[HSE06-D3(BJ)//r²SCAN+rVV10] Si(100)-(2×1):F with one F on each dimer atom, etch step (*Ge)(*Si)SiF2 + F2(g) → (*Si)SiF3 + *GeF (F2 breaking the Si-Ge back bond; once the site has reacted with 1 F2; Ge in place of one of the site's Si neighbours), A = 1.18 nm² per surface cell (remark: not checked against measurements): adsorption energy before reaction (negative if bound) = -0.04 eV, reaction energy (from the separated reactants to the product, at the best site found) = -6.93 eV
[HSE06-D3(BJ)//r²SCAN+rVV10 with a CCSD(T) cluster correction] amorphous SiO2 with an areal fluorine density of 4.1 atoms/nm², etch step (*O)SiF3 + HCl(g) → *OH + SiClF3(g) (HCl breaking the last Si-O back bond; once the site has reacted with 1 HF), surface Si with pre-reaction bonds to F of 1.56, 1.57 and 1.57 Å and to O of 1.61 Å, of which the 1.61 Å one breaks, lateral cell area 1.45 nm² (remark: not checked against measurements; one patch of a glass that a learned potential made; one site of one small amorphous model; the surface is metastable, as it has a lower form): adsorption energy before reaction (negative if bound) = -0.16 eV, reaction energy (from the separated reactants to the separated products) = 0.35 eV, reaction energy (from the separated reactants to the adsorbed products, before desorption) = 0.01 eV, desorption energy of the gaseous product = 0.35 eV
[HSE06-D3(BJ)//r²SCAN+rVV10] (100)-oriented Si0.5Ge0.5 with a 2×1 surface whose dimer atoms each carry one H, etch step (*GeH)(*Si)2SiH + HF(g) → (*GeH)(*Si)SiHF + *SiH (HF breaking the Si-Si back bond), initial coordination shell of Si: H at 1.49 Å, two Si at 2.35 and 2.36 Å, Ge at 2.46 Å, rupture of the 2.36 Å bond, supercell area 1.22 nm² (remark: not checked against measurements; one random arrangement of the alloy): adsorption energy before reaction (negative if bound) = -0.20 eV, reaction energy (from the separated reactants to the product) = -0.43 eV